First-principles data

formula  symmetry  theory  reflectance (450 nm) [%]  reflectance (550 nm) [%]  reflectance (633 nm) [%]  reflectance (650 nm) [%]
Bi<sub>3</sub>InPd<sub>4</sub>Ba<sub>2</sub>  P-4m2  r2SCAN+rVV10  33  47  61  61
Y3Rh4Ge4  Immm  r2SCAN meta-GGA  48  45  54  54
GaPd<sub>2</sub>SrGe  P4/nmm  r2SCAN meta-GGA  51  70  70  70
La2Pt3Al5  Ibam  r2SCAN meta-GGA  48  46  47  48